| crystal | system | method | remark | ΔIP vs. bare film (bulk VBM reference, mean of both surfaces) [eV] |
|---|---|---|---|---|
| Pca2_1 HfO2 (011) slab in vacuum (8 cation layers) | polar axis c, with 1 × (O replaced by N on the positive face and H⁺ added on the negative face) per 37 Å² cell | HSE06 on r²SCAN+rVV10 geometries | not checked against measurements; the bare film is only metastable; sensitive to the arrangement of H | -0.05 |
| Pca2_1 ZrO2 (101) slab in vacuum (8 cation layers) | polar axis c, 1×2 cell, with 1 × (F⁻ added on the positive face and O replaced by F on the negative face) per 74 Å² cell | r²SCAN+rVV10 | not checked against measurements; the bare film is only metastable | 0.66 |